Calculated properties

When a C atom (bonded to 3 H and C; one of 6 alike) of intact adsorbed Al(iBu)3 on hydroxylated α-cristobalite SiO$_2$(101) (single silanols, 4.9 OH/nm²) (coverage 0.61 per nm²) is calculated with r²SCAN ΔSCF on r²SCAN+rVV10 geometries (remark: not checked against measurements), the core-level C 1s binding-energy shift (relative to C bonded to 3 H and C in gaseous Al(iBu)3) is -0.52 eV, the initial-state part of the C 1s shift (relative to C bonded to 3 H and C in gaseous Al(iBu)3) is 0.03 eV and the final-state (screening) part of the C 1s shift (relative to C bonded to 3 H and C in gaseous Al(iBu)3) is -0.55 eV.